{"compound": "ammonium bromide phase III", "method": "the Bethe-Salpeter equation for an X-ray absorption spectrum (on r2SCAN's bands)", "BSE-calculated cross-section σ at the first peak of the nitrogen K-edge NEXAFS spectrum [Mb]": 11.596}
{"compound": "NO₃Br (bromine mononitrate)", "space_group": "#4", "method": "the Bethe-Salpeter equation for an X-ray absorption spectrum (on r2SCAN's bands)", "BSE-calculated cross-section σ at the first peak of the nitrogen K-edge NEXAFS spectrum [Mb]": 7.210}
{"compound": "NH₄F (ammonium fluoride)", "space_group": "#215", "method": "the Bethe-Salpeter equation for an X-ray absorption spectrum (on r2SCAN's bands)", "BSE-calculated cross-section σ at the first peak of the nitrogen K-edge NEXAFS spectrum [Mb]": 11.486}
{"compound": "NF₃ (trifluoramine)", "space_group": "#186", "method": "the Bethe-Salpeter equation for an X-ray absorption spectrum (on r2SCAN's bands)", "BSE-calculated cross-section σ at the first peak of the nitrogen K-edge NEXAFS spectrum [Mb]": 25.943}
{"compound": "NH₃F", "space_group": "#166", "method": "the Bethe-Salpeter equation for an X-ray absorption spectrum (on r2SCAN's bands)", "BSE-calculated cross-section σ at the first peak of the nitrogen K-edge NEXAFS spectrum [Mb]": 5.590}
{"compound": "NF₈Br", "space_group": "#8", "method": "the Bethe-Salpeter equation for an X-ray absorption spectrum (on r2SCAN's bands)", "BSE-calculated cross-section σ at the first peak of the nitrogen K-edge NEXAFS spectrum [Mb]": 24.861}
{"compound": "H₃F₆N", "space_group": "#148", "method": "the Bethe-Salpeter equation for an X-ray absorption spectrum (on r2SCAN's bands)", "BSE-calculated cross-section σ at the first peak of the nitrogen K-edge NEXAFS spectrum [Mb]": 25.127}
{"compound": "(HF)(NF3)", "space_group": "P21", "method": "the Bethe-Salpeter equation for an X-ray absorption spectrum (on r2SCAN's bands)", "BSE-calculated cross-section σ at the first peak of the nitrogen K-edge NEXAFS spectrum [Mb]": 25.493}
{"compound": "H₃F₄NO₂", "space_group": "#1", "method": "the Bethe-Salpeter equation for an X-ray absorption spectrum (on r2SCAN's bands)", "BSE-calculated cross-section σ at the first peak of the nitrogen K-edge NEXAFS spectrum [Mb]": 7.945}
{"compound": "H₄F₇N", "space_group": "#1", "method": "the Bethe-Salpeter equation for an X-ray absorption spectrum (on r2SCAN's bands)", "BSE-calculated cross-section σ at the first peak of the nitrogen K-edge NEXAFS spectrum [Mb]": 25.965}